Simulation summary

r²SCAN predicts that Ca₄AuSb₃ (P6₃/mmc) has a volumetric mass density of 4.80 g/cm^3, an E_compound − E_competing phases of 135 meV/atom, a cohesion energy of 3.41 eV/atom and a D(EF) of 0.26 per eV per atom.
r²SCAN predicts that Fe₄C (P312) has a volumetric mass density of 7.37 g/cm^3, a cohesion energy of 5.09 eV/atom and a D(EF) of 0.72 per eV per atom.
r2SCAN+U predicts that CrMoF₆ (R-3) has a volumetric mass density of 4.23 g/cm^3 and an E_compound − E_competing phases of -6 meV/atom.
r2SCAN+rVV10 gives TlAcS2 (P4/mmm) a volumetric mass density of 7.81 g/cm^3, an E_compound − E_competing phases of 202 meV/atom and a cohesion energy of 4.63 eV/atom.
r2SCAN+rVV10 gives Rh₅As₂ (P4/nmm) a volumetric mass density of 10.49 g/cm^3, an E_compound − E_competing phases of 44 meV/atom, a cohesion energy of 5.43 eV/atom and a D(EF) of 0.54 per eV per atom.
r²SCAN predicts that Lu₂RuO₆ (C2/c) has a volumetric mass density of 8.36 g/cm^3, an E_compound − E_competing phases of 22 meV/atom and a cohesion energy of 6.13 eV/atom.
r2SCAN+rVV10 predicts that MgIrAs₂Se₆ (P2₁) has a volumetric mass density of 6.50 g/cm^3 and an E_compound − E_competing phases of 80 meV/atom.
r²SCAN gives Sc₂NbO₅ (P-1) a volumetric mass density of 4.78 g/cm^3, an E_compound − E_competing phases of 51 meV/atom and a cohesion energy of 7.02 eV/atom.
r2SCAN+rVV10 predicts that Pb₂SbI (R-3m) has a volumetric mass density of 7.74 g/cm^3 and a cohesion energy of 2.94 eV/atom.
r²SCAN predicts that LiNb₄O₅ (Pmmn) (treated as non-magnetic) has a volumetric mass density of 6.92 g/cm^3, a cohesion energy of 6.33 eV/atom and a D(EF) of 0.226 per eV per atom.
r2SCAN+rVV10 gives Be3N2 (Ia-3) a volumetric mass density of 2.75 g/cm^3, an E_compound − E_competing phases of -1242 meV/atom and a cohesion energy of 5.51 eV/atom. Measurements on it find a density of 2.73 g/cm³ (cubic D5_3).
r²SCAN gives Rb2SrBeH6 (P1) a volumetric mass density of 2.78 g/cm^3, an E_compound − E_competing phases of 42 meV/atom and a cohesion energy of 2.53 eV/atom.